Simulation summary

At the r2SCAN+rVV10 level, PbSn$_3$S$_4$ [Pm] shows a conduction-band effective mass of 0.22 m₀. According to HSE12s, Li$_2$MgGeTe$_4$ [I-4] has a calculated max. energy gap near E$_F$ of 1.911 eV and a calculated occupied-unoccupied gap of 1.911 eV. According to r2SCAN+SOC, LaAg$_2$Zn$_2$(100) surface [I4/mmm] (8.5 Å thin film) has a calculated band gap of 0.00 eV. According to optPBE-vdW, HfZr9Ga6O2 [Amm2] (close pair) (remark: doubtful: it includes the strain energy of another functional's geometry) has a pairwise interaction energy ΔE$_{int}$ (positive = repulsive) of 0.003 eV. At the rev-vdW-DF2 level, W$_\text{Ti}$ (site 2 of 2) in Ti$_4$SnC$_2$P [P-6m2] (substituted fraction x = 1/16) (remark: doubtful: it includes the strain energy of another functional's geometry) shows a substitution energy of 1.52 eV. At the DFT-HSE06 level, Cd$_2$HgS$_2$Te [I-4m2] shows an average volume per atom of 28.7 Å^3/atom. At the DFT-r2SCAN level, the (10-10) surface of CaC6 [R-3m] (5.0 Å film) (remark: doubtful) shows a work function of 3.38 eV. According to PBEsol+SOC, HfCrP(001) surface [Pnma] (11.2 Å thin film) has a net spin moment of 0.11 μB per atom. According to DFT-HSE06, Al₂GaInB₂As₆ [Pm] has an average volume per atom of 20.3 Å^3/atom. According to DFT (LDA), V$_5$Mo$_2$(100) surface [C2/m] (9.0 Å thin film) has a work function of 4.18 eV. According to PET-OMAD-S (machine-learned potential), β-Mn-type Mo$_3$Al$_2$C has an average volume per atom of 13.2 Å^3/atom. According to PET-OMat-S (machine-learned potential), Ga substituting for Zn in Cu4ZnAl [C2/m] (1 in 6) has a substitution energy of -0.02 eV. According to HISS+SOC, the (110) surface of Ta2NbRu [Fm-3m] (9.0 Å film) has a calculated band gap of 0.00 eV. At the DFT-PBEsol level, Sn$_\text{i}$ (q = 0) in Sr$_3$Zn$_2$Sn$_2$ [Immm] (35 atoms per supercell) shows an electronic DOS in a window of about ±0.4 eV centered on the Fermi energy of 0.481 states/eV per atom. According to PET-OMat-S (machine-learned potential), MnSnSb$_2$O$_8$(010) surface [Cmmm] (3.4 Å thin film) (remark: not the ground state) has a γ$_{surf}$ of 0.70 J m⁻². At the rVV10 level, a sheet of ThSe2Cl2 [C2/m] (1 layer) shows an IP of 6.09 eV. At the WC level, the point defect Sn_As in RbK₂Cu₃As₂ [R3̄m] (on 1 of 8 sublattice sites) (remark: doubtful) shows a M$_{tot}$ per cell of 0.391 μ_B and a maximum site-projected spin moment of 0.136 μ_B. According to DFT-PBEsol, Cs$_2$Fe$_2$I$_5$Br [Cm] has a density of 4.539 g/cm^3, a mean nearest-neighbour (NN) spacing of 2.783 Å, a lattice constant a of 13.06 Å, a cell parameter along the b axis of 9.419 Å, a unit-cell edge length c of 6.529 Å and an angle between the a and c axes of the conventional cell of 96.04 degrees. According to DFT-PBEsol, a neutral P vacancy (next to 6 Ru and 3 Zr) in ZrRuP [P31m] (27-atom cell) has an electronic DOS in a window of about ±0.4 eV centered on the Fermi energy of 0.478 states/eV per atom. According to DFT-PBEsol, Sn$_4$OF$_6$ [P2$_1$2$_1$2$_1$] has an average volume per atom of 19.4 Å^3/atom. According to SevenNet-l3i5 (machine-learned potential), BaSrTlInI6 [R3] has an E$_f$ of -1.39 eV per atom. At the r2SCAN+D3(BJ) level, ZnB2C8N8 [P-3m1] shows a calculated band gap of 5.82 eV. According to EAM (force field), PdPt4Ag3 [Amm2] has an average volume per atom of 15.3 Å^3/atom. At the DFT-r2SCAN level, the (010) surface of CaCuBi [Pnma] (6.9 Å film) shows an E$_{vac}$ − E$_{CBM}$ of 3.69 eV.